{"formula": "potassium palladium sulfide (K2PdS2)", "sg": "#71", "case": "(1 0 0) surface, t_film = 7.2 Å", "xc": "LDA", "remark": "doubtful: it includes the strain energy of another functional's geometry", "surface energy σ [J/m2]": 0.92}
{"formula": "Mn4N (tetramanganese nitride)", "sg": "#221", "case": "bismuth-for-manganese substitution (Bi_Mn) (12-fold site), 3.12% Bi doping", "xc": "PBEsol+DMFT", "maximum PM-phase persistent d-shell moment [Bohr magnetons]": 3.082, "maximum instantaneous local moment of a d shell [Bohr magnetons]": 3.402}
{"formula": "Ba2Pd4SbBi3", "sg": "#21", "xc": "PBEsol", "unit-cell edge length a [Å]": 6.832, "unit-cell parameter b [Å]": 6.852, "unit-cell parameter c [Å]": 10.77}
{"formula": "Mg-Zr-Sn compound MgZr2Sn", "sg": "#139", "xc": "PBEsol", "E_form [eV atom⁻¹]": -0.37}
{"formula": "Hf6In2N", "sg": "Fm-3m", "xc": "PBEsol", "E_form [eV atom⁻¹]": -0.57}
{"formula": "Co-Pt-Ni compound CoPt2Ni", "sg": "#166", "case": "(11-20) surface, t_film = 4.0 Å", "xc": "PBEsol", "electron work function [eV]": 5.04}
{"formula": "iridium nickel selenide (IrNi3Se8)", "case": "neutral selenium vacancy (V_Se) (next to 3 Ni) in a sheet, 36-atom supercell", "xc": "HSE06", "density of electronic states g(E) within roughly 0.4 eV on either side of the Fermi level [states/eV per atom]": 0.311}
{"formula": "Mg-Pd-Ag compound MgPd2Ag", "sg": "#123", "xc": "PBEsol", "density of electronic states g(E) within roughly 0.4 eV on either side of the Fermi level [states/eV per atom]": 0.384}
{"formula": "HfNiP", "sg": "Pnma", "case": "neutral Ni vacancy, 24-atom cell", "xc": "mBEEF", "density of electronic states g(E) within roughly 0.4 eV on either side of the Fermi level [states/eV per atom]": 0.450}
{"formula": "cobalt gallium germanide (CoGaGe)", "case": "thin (110)-oriented layer, film thickness ~10 Å, plane indexed on the ordered lattice, Ni replacing the outermost Co atoms", "xc": "HSEsol", "calculated band gap [eV]": 0.00}
{"formula": "Ag-Cu compound Ag4Cu", "sg": "#87", "case": "(1 0 0) surface, t_film = 9.5 Å", "xc": "HSE06", "remark": "doubtful", "density of electronic states g(E) within roughly 0.2 eV on either side of the Fermi level [states/eV per atom]": 0.222}
{"formula": "Mg2BN2Br", "sg": "#15", "xc": "HSE06", "E_form [eV atom⁻¹]": -1.17}
{"formula": "niobium sulfide (Nb5S2)", "sg": "#2", "case": "neutral niobium vacancy (V_Nb) (13-fold site), 28-atom supercell", "xc": "HISS", "density of electronic states g(E) within roughly 0.4 eV on either side of the Fermi level [states/eV per atom]": 0.478}
{"formula": "CuBiO3", "sg": "P21/c", "case": "(001) surface, 16.7 Å film", "xc": "r²SCAN", "calculated min. direct gap [eV]": 0.767}
{"formula": "HfTi4Te10", "sg": "P-3m1", "case": "As substituting for Te (site 5 of 5), 1 in 30", "xc": "rVV10", "energy of substitution [eV]": 0.62}
{"formula": "Ge2Si9C", "sg": "Cm", "case": "Ga substituting for Si (site 3 of 5), 1 in 36", "xc": "r²SCAN", "unit-cell edge length a [Å]": 6.500, "unit-cell parameter b [Å]": 11.23, "unit-cell parameter c [Å]": 6.509, "average nearest-neighbor distance at the 4-coordinate dopant site [Å]": 2.363, "atomic volume change ΔΩ/Ω0 [%]": 0.252}
{"formula": "V-Ru compound V2Ru3", "sg": "#139", "case": "neutral vanadium vacancy (Vac_V), 25-atom supercell", "xc": "MS0", "density of electronic states g(E) within roughly 0.4 eV on either side of the Fermi level [states/eV per atom]": 0.648}
{"formula": "indium aluminum antimonide (In2AlSb3)", "sg": "#44", "case": "(0 1 0) surface, t_film = 13.5 Å", "xc": "r²SCAN", "calculated band gap [eV]": 1.04}
{"formula": "Bi4Ge3O12 (bismuth orthogermanate)", "sg": "#220", "case": "silicon-for-bismuth substitution (Si_Bi), sublattice concentration 1/8", "xc": "r²SCAN", "net μ_spin per cell [Bohr magnetons]": 1, "largest atomic spin magnetic moment [Bohr magnetons]": 0.165}
{"formula": "BaMg2AuSi", "sg": "I4mm", "case": "(100) surface, 9.1 Å film", "xc": "r2SCAN+rVV10", "electron work function [eV]": 3.24}
{"formula": "Ti-Ni-Al compound Ti2NiAl", "sg": "#123", "case": "neutral hydrogen at an interstitial site (H_i), 32-atom supercell", "xc": "r2SCAN+rVV10", "density of electronic states g(E) within roughly 0.4 eV on either side of the Fermi level [states/eV per atom]": 0.964}
{"formula": "RbInPo (0 0 1)", "sg": "#63", "case": "t_film = 13.8 Å", "xc": "PBEsol", "ionization potential (IP) [eV]": 3.41}
{"formula": "PtPd5GeSi2", "sg": "#38", "xc": "SevenNet-l3i5 (machine-learned potential)", "B0 [GPa]": 169}
{"formula": "La-Ag-Zn compound LaAg3Zn2", "sg": "#194", "xc": "r²SCAN", "cell volume per atom [Å^3/atom]": 20.3}